Simulation summary

Compound, Symmetry, Functional, Remark, Excess enthalpy over a mechanical mixture of P42/mnm VS2 and P42/mnm GeS2 [meV per atom]
V3GeS8, No. 71, HSE06, doubtful: the cell and its end members may not have kept one structure, -118.8